DFT results

Crystal & System & Theory & Remark & Result \\
\hline
clean tungsten (110) surface & inhibitor layer of butanoic acid (bound by nPrCOOH → C4H7O* + O* + ½ H2), 1.48 nm² surface unit cell & r²SCAN+rVV10 & this method missed its lab check on layers' densities and losses; the first product reacted further & reaction energy per added molecule (from 0 to 0.7 per nm²) -4.24 eV; reaction energy per added molecule (from 0.7 to 1.3 per nm²) -4.39 eV; reaction energy per added molecule (from 1.3 to 2 per nm²) -4.47 eV; reaction energy per added molecule (from 2 to 2.7 per nm²) -3.83 eV; reaction energy per added molecule (from 2.7 to 3.4 per nm²) -2.81 eV; reaction energy per added molecule (from 3.4 to 4 per nm²) -2.73 eV \\
non-crystalline HfO$_2$ with 6.7 surface OH groups per square nanometer & inhibitor layer of imidazole (bound by imidazole + OH* → C3H3N2* + H2O), 1.19 nm² surface unit cell & optB88-vdW//r²SCAN+rVV10 & r2SCAN+rVV10 missed its lab check on layers' densities and losses; one patch of a glass that a learned potential made; the full layer is unfavourable at 200 °C and 100 Pa & reaction energy per added molecule (from 2.5 to 3.3 per nm²) 0.42 eV; reaction energy per added molecule (from 3.3 to 4.2 per nm²) 0.70 eV \\
bare α-Al2O3(0001) & ordered monolayer of the thiol C12H10S (R-SH → RS* + H*, R = biphenyl-4-yl, H* on a surface anion) & rev-vdW-DF2 & not checked against measurements; a small difference, which magnifies errors & reaction energy per added molecule (on going from 2.56 to 3.41 per nm², negative if favourable) -2.2 eV; reaction energy per added molecule (on going from 3.41 to 5.11 per nm², negative if favourable) -1.7 eV \\
bare Cu(111) substrate & ordered monolayer of the phosphonic acid C12H27O3P (R-PO(OH)2 → RPO3H* + ½ H2, R = dodecyl) & rev-vdW-DF2 & not checked against measurements; a small difference, which magnifies errors & reaction energy per added molecule (on going from 3.64 to 4.55 per nm², negative if favourable) -2.3 eV; reaction energy per added molecule (on going from 4.55 to 5.21 per nm², negative if favourable) -2.2 eV \\
methylated amorphous SiO2 (a model of SiOCH), with 2.8 Si-CH3 and 1.4 OH per nm² & inhibitor layer of (diethylamino)trimethylsilane (bound by SiMe3(NEt2) + H* → SiC3H9* + C4H11N), 1.45 nm² cell & optB88-vdW//r²SCAN+rVV10 & r2SCAN+rVV10 missed its lab check on layers' densities and losses; another form might fill its gaps; one patch of a glass that a learned potential made; the slab may have a lower form & reaction energy per added molecule (from 0 to 0.7 per nm²) -1.11 eV; reaction energy per added molecule (from 0.7 to 1.4 per nm²) 0.12 eV \\
bare Ru(0001) & inhibitor layer of butanal (bound by butanal → C4H7O* + ½ H2), 1.57 nm² cell & r²SCAN+rVV10 & this method missed its lab check on layers' densities and losses & reaction energy per added molecule (from 0 to 0.6 per nm²) -1.62 eV; reaction energy per added molecule (from 0.6 to 1.3 per nm²) -1.58 eV; reaction energy per added molecule (from 1.3 to 1.9 per nm²) -1.64 eV; reaction energy per added molecule (from 1.9 to 2.5 per nm²) -1.56 eV; reaction energy per added molecule (from 2.5 to 3.2 per nm²) -1.10 eV; reaction energy per added molecule (from 3.2 to 3.8 per nm²) -1.18 eV \\
bare TiN(100) slab & inhibitor layer of methanesulfonic acid (bound by MeSO3H → CH3SO3* + ½ H2), 1.78 nm² surface unit cell & optB88-vdW//r²SCAN+rVV10 & r2SCAN+rVV10 missed its lab check on layers' densities and losses; its electronic state is in doubt & reaction energy per added molecule (from 5.6 to 6.2 per nm²) 3.41 eV \\